First-principles data

With r2SCAN+rVV10, we obtain for the (021) surface of Co2Ir (space group Cmcm) a WF of 4.51 eV.

With r2SCAN+rVV10, we obtain for a (001) slab of NaSn4Se5 (space group I4/m) a WF of 4.47 eV.